Simulation summary

According to DFT-PBE, Al3YN4 (space group P3m1) (remark: doubtful: it includes the strain energy of another functional's geometry) has a formation energy of -1.2 eV/atom.

At the DFT-PBE level, SnGe3Si2N8 (space group Pm) (remark: doubtful) shows a formation energy of -0.3 eV/atom.

At the PET-OMat-S (machine-learned potential) level, Zr2Si3C5 (space group R3m) shows a formation energy of -0.1 eV/atom.

At the DFT-PBE level, AgNaO (space group P4/mmm) shows a formation energy of -0.7 eV/atom.